DFT results

When the (001) surface of PdNiSi2 (P21/m) (11.9 Å film) is calculated with DFT-r2SCAN, the electronic DOS in a window of about ±0.2 eV centered on the Fermi energy is 0.407 states/eV per atom. When the (001) surface of Ag (Fm-3m) (12.2 Å film) is calculated with DFT-PBEsol, the electronic DOS in a window of about ±0.2 eV centered on the Fermi energy is 0.280 states/eV per atom. We ran DFT-PBEsol on a (11-20) film of TaSiC2 (thickness t ≈ 10 Å (ordered-cell indices), Hf substitution at the outermost Ta sites) and found that its electronic DOS in a window of about ±0.2 eV centered on the Fermi energy is 0.306 states/eV per atom. We ran PBE+D3(BJ) on ZrSnS2Se2 (Pm, no. 6) and found that its electronic DOS in a window of about ±0.2 eV centered on the Fermi energy is 0.164 states/eV per atom. When the Nb3Au2(001) surface (I4/mmm, no. 139) (thickness t = 22.7 Å) is calculated with DFT-PBEsol, the electronic DOS in a window of about ±0.2 eV centered on the Fermi energy is 0.777 states/eV per atom. We ran revPBE on a (10-10) film of AuSn (approximately 8 Å thick) and found that its electronic DOS in a window of about ±0.2 eV centered on the Fermi energy is 0.493 states/eV per atom. When InAl2N2As (P3m1, no. 156) is calculated with DFT-PBEsol, the electronic DOS in a window of about ±0.2 eV centered on the Fermi energy is 0.138 states/eV per atom. We ran SCAN on the silicon carbide(10-10) surface (P6_3/mmc, no. 194) (thickness t = 12.4 Å) and found that its electronic DOS in a window of about ±0.2 eV centered on the Fermi energy is 0.340 states/eV per atom. When indium monotelluride (Fm-3m, no. 225) is calculated with DFT-PBE, the electronic DOS in a window of about ±0.2 eV centered on the Fermi energy is 0.456 states/eV per atom. We ran DFT-PBE on the Hf2CN(11-20) surface (R-3m, no. 166) (thickness t = 8.0 Å) and found that its electronic DOS in a window of about ±0.2 eV centered on the Fermi energy is 0.256 states/eV per atom. We ran DFT (LDA) on the diiridium phosphide(111) surface (Fm-3m, no. 225) (thickness t = 19.4 Å) and found that its electronic DOS in a window of about ±0.2 eV centered on the Fermi energy is 0.376 states/eV per atom. When hexagonal close-packed platinum is calculated with PW91, the electronic DOS in a window of about ±0.2 eV centered on the Fermi energy is 1.937 states/eV per atom and the mean Fermi speed is 3.668 10⁵ m/s. When the HfWCo2Si2(010) surface (Pmc2_1, no. 26) (thickness t = 14.1 Å) is calculated with AM05, the electronic DOS in a window of about ±0.2 eV centered on the Fermi energy is 0.710 states/eV per atom. We ran DFT-PBEsol on the FeNiB2(010) surface (P2_1/m, no. 11) (thickness t = 9.0 Å) (remark: doubtful) and found that its electronic DOS in a window of about ±0.2 eV centered on the Fermi energy is 0.463 states/eV per atom. We ran DFT-PBE on the β-MoNi4(110) surface (thickness t = 12.2 Å) and found that its electronic DOS in a window of about ±0.2 eV centered on the Fermi energy is 1.174 states/eV per atom. When the (10-10) surface of MnBi (P63/mmc) (11.0 Å film) is calculated with DFT-r2SCAN, the electronic DOS in a window of about ±0.2 eV centered on the Fermi energy is 0.393 states/eV per atom and the max. atomic spin moment ms is 3.899 μ_B. We ran vdW-DF-C09 on a sheet of cobalt ditelluride (P-3m1, no. 164) (1L) and found that its electronic DOS in a window of about ±0.2 eV centered on the Fermi energy is 0.713 states/eV per atom. When the hcp strontium(10-10) surface (P6_3/mmc, no. 194) (thickness t = 3.6 Å) is calculated with DFT-PBEsol, the electronic DOS in a window of about ±0.2 eV centered on the Fermi energy is 1.665 states/eV per atom. When the ordered Ta0.5Nb0.5C(110) surface (P4/mmm, no. 123) (thickness t = 6.7 Å) is calculated with DFT (LDA) (remark: doubtful), the electronic DOS in a window of about ±0.2 eV centered on the Fermi energy is 0.421 states/eV per atom. We ran DFT-PBE on the NbWCr2N2(100) surface (P4/nmm, no. 129) (thickness t = 4.5 Å) (remark: doubtful) and found that its electronic DOS in a window of about ±0.2 eV centered on the Fermi energy is 1.082 states/eV per atom. We ran vdW-DF-cx on the α-molybdenum diboride(11-20) surface (P6/mmm, no. 191) (thickness t = 7.5 Å) and found that its electronic DOS in a window of about ±0.2 eV centered on the Fermi energy is 0.681 states/eV per atom. When titanium disulfide (P-3m1, no. 164) is calculated with DFT (LDA) (remark: doubtful: the average over energy may be far from the value at the Fermi level itself, and can even change the other way), the electronic DOS in a window of about ±0.2 eV centered on the Fermi energy is 0.207 states/eV per atom. When the Ti3MoSi2C6(100) surface (C2, no. 5) (thickness t = 9.7 Å) is calculated with DFT-PBEsol, the electronic DOS in a window of about ±0.2 eV centered on the Fermi energy is 0.278 states/eV per atom. We ran DFT-PBE on the fluorite-type PtIn2(111) surface (thickness t = 11.2 Å) and found that its electronic DOS in a window of about ±0.2 eV centered on the Fermi energy is 0.510 states/eV per atom. We ran DFT (LDA) on the (010) surface of α-TiO (C2/m) (8.2 Å film) and found that its electronic DOS in a window of about ±0.2 eV centered on the Fermi energy is 0.411 states/eV per atom. We ran DFT-PBEsol on the (001) surface of Zr3CN2 (Immm) (19.5 Å film) and found that its electronic DOS in a window of about ±0.2 eV centered on the Fermi energy is 0.304 states/eV per atom. We ran DFT-r2SCAN on a sheet of ordered Hf0.5Zr0.5SeTe (P2/m, no. 10) (2-layer) and found that its electronic DOS in a window of about ±0.2 eV centered on the Fermi energy is 0.147 states/eV per atom. We ran LDA (VWN) on the L12 Pd3Fe(111) surface (thickness t = 4.5 Å) and found that its electronic DOS in a window of about ±0.2 eV centered on the Fermi energy is 1.088 states/eV per atom, its spin polarisation near the Fermi level is -56.46 % and its max. atomic spin moment ms is 3.302 μ_B. When the marcasite iron ditelluride(001) surface (Pnnm, no. 58) (thickness t = 3.8 Å) is calculated with DFT-PBE (remark: doubtful), the electronic DOS in a window of about ±0.2 eV centered on the Fermi energy is 0.942 states/eV per atom. We ran DFT-PBE on the (10-10) surface of PtSb2 (P-3m1) (6.9 Å film) and found that its electronic DOS in a window of about ±0.2 eV centered on the Fermi energy is 0.671 states/eV per atom. We ran revPBE on the rock-salt tantalum carbide(001) surface (thickness t = 6.7 Å) and found that its electronic DOS in a window of about ±0.2 eV centered on the Fermi energy is 0.309 states/eV per atom. When the C54 titanium disilicide(001) surface (Fddd, no. 70) (thickness t = 6.3 Å) is calculated with PW91, the electronic DOS in a window of about ±0.2 eV centered on the Fermi energy is 0.863 states/eV per atom.